* ZrNi7 (space group P-6m2), on the lattice of TaNi7: SCAN+rVV10 electronic density of states near the Fermi level (within about 0.2 eV) 1.242 states/eV per atom, spin polarization around the Fermi energy -65.16 %, highest spin magnetic moment among all atomic sites 0.517 μB
* SrPdSb2O6 (space group R3), on the lattice of SrPdBi2O6: LDA (remark: doubtful) directionally averaged hole effective mass (harmonic mean) 4.407 mₑ
* RuF2I2 (space group Cmmm): r²SCAN+rVV10 (remark: not the ground state; doubtful: it relaxed to a cell whose proportions differ from the given one's by over 8%) compression modulus 20 GPa
* Li2GaMnSe4 (space group P2/m), AFM stacking of FM (010) layers: r2SCAN electronic density of states near the Fermi level (within about 0.4 eV) 0.295 states/eV per atom, highest spin magnetic moment among all atomic sites 3.818 μB
* Sc2PdGa2 (space group P4/mbm): SevenNet-l3i5 (machine-learned potential) softest optical mode frequency at q = 0 (negative if unstable) 52.20 cm^-1
* Y3Ni4Zn2 (space group C2/m): AM05 (remark: doubtful: it includes the strain energy of another functional's geometry) formation enthalpy -0.3 eV/atom
* Ge6Si3C (space group R3m), +2.4% biaxial strain in (0001), no Poisson relaxation: r2SCAN electronic density of states near the Fermi level (within about 0.2 eV) 0.059 states/eV per atom, E_strained − E_unstrained 14.43 meV/atom, half-trace of the in-plane stress tensor (compression negative) 4.692 GPa
* pyrite-type TiO2 (space group Pa-3): PBEsol+U directionally averaged hole effective mass (harmonic mean) 0.826 mₑ [expt.: TiO2 (anatase, I41/amd): hole mass 0.8 m_e]
* TaZnGa2 (space group P4/mmm): BEEF-vdW formation enthalpy 0.0 eV/atom
* VPd6Au2 (space group C2/m): WC net spin moment 0.1 μB per atom
* Au2InSn (space group R3m): MACE-MPA-0 (machine-learned potential) compression modulus 53 GPa
* Y2Ag2MgGa2 (space group P-1), P-1-ordered: r2SCAN theoretical E_g 0.0 eV